DFT results

the study of a defect (r2SCAN, against HSE06's band edges, with one trapped carrier's self-interaction removed) gives interstitial Li in B-Nb2O5 (C2/c) a formation energy of the interstitial with the Fermi level at midgap, referenced to the pure element of -3.64 eV.